Al3FeC3 (#166), statistically disordered mixed crystal / r2SCAN / mean Al–C NN distance 2.05 Å / mean Fe–C NN distance 2.06 Å
tetragonal TiSrO3, Ti-site Sc adjacent to Ti-site Mg / r2SCAN (remark: sensitive to the host's soft mode; the perfect host can distort, which the reference lacks; Mg_Ti–Sc_Ti(-1) has rearranged away from the named sites; the host may rearrange around Mg_Ti–Sc_Ti(-1)) / transition level (-1/-3) above Ev -0.02 eV
Mg3TeSe2(010) slab (#9), MgTeSe-terminated, with Mg beneath / r2SCAN+rVV10 / Δz of surface Te (positive away from the slab center) 0.26 Å / Δz of surface Se (positive away from the slab center) 0.09 Å / Δz of surface Mg (positive away from the slab center) -0.48 Å
Ba4Si23 (#223), dilute Si-site C / r2SCAN / enthalpy of dissolution per solute atom at saturation 1.50 eV / relaxation volume ΔV_rel 1.0 Å³ per solute atom
C12H8N4S4Zn (C2/c), (100) surface, ending in S over CH, from the bulk band edges / r2SCAN+rVV10 / VBM depth below vacuum 6.60 eV
MgCu2SiSeS3 (#8), Mg-site Li / r2SCAN with HSE06 band edges / acceptor level (0/-1) above Ev 0.17 eV / acceptor level (0/-1) below Ec 2.52 eV
TiK2O3 (#63), missing K atom, under the most favorable growth conditions for the defect / r2SCAN with HSE06 band edges (remark: further charges may be stable) / formation energy with the Fermi level at midgap -0.09 eV
Ca4GeP4 (#137), missing P atom / DD-RSH-CAM (remark: further charges may be stable) / double donor level (+2/+1) above Ev 0.12 eV / double donor level (+2/+1) below Ec 0.85 eV